Q: What does HSE06 give for the H$_{\mathrm{i}}$-V$_{\mathrm{Si}}$ associate in zinc-blende Si$_{0.5}$Ge$_{0.5}$ (F$\bar{4}$3m, cubic) (an ordered alloy, charge -1, spin 1, about C3v symmetry, nucleus: Ge with 3 Si at 2.40 to 2.43 Å and 1 H at 2.74 Å, with the most spin, mean of 3 alike) (remark: the isotropic part lacks core polarization)?
A: The ⁷³Ge principal hyperfine coupling constant of smallest magnitude is -97.0 MHz, the germanium-73 hyperfine tensor eigenvalue with the middle absolute value is -97.3 MHz and the ⁷³Ge A-tensor eigenvalue of largest magnitude is -118 MHz.

Task: estimate the HSE06 result for the H$_{\mathrm{i}}$-V$_{\mathrm{Ge}}$ associate in rutile GeO$_{2}$ (P4$_{2}$/mnm, tetragonal) (charge -2, spin 1/2, about Cs symmetry, nucleus: Ge with 6 O at 1.86 to 1.92 Å, 1.92 Å from the atom with the most spin) (remark: the isotropic part lacks core polarization).
Answer: ⁷³Ge principal hyperfine coupling constant of smallest magnitude 10.2 MHz, germanium-73 hyperfine tensor eigenvalue with the middle absolute value 10.4 MHz and ⁷³Ge A-tensor eigenvalue of largest magnitude 11.1 MHz

Task: estimate the HSE06 result for a vacancy of Ge next to a vacancy of Ge in diamond-cubic Ge (Fd-3m) (at the measured lattice, charge -1, spin 1/2, about Cs symmetry, nucleus: Ge with 3 Ge at 2.48 to 2.50 Å, 3.42 Å from the atom with the most spin) (remark: this charge is never the stable one; may be spin-contaminated; the isotropic part lacks core polarization).
Answer: ⁷³Ge principal hyperfine coupling constant of smallest magnitude -133 MHz, germanium-73 hyperfine tensor eigenvalue with the middle absolute value -133 MHz and ⁷³Ge A-tensor eigenvalue of largest magnitude -156 MHz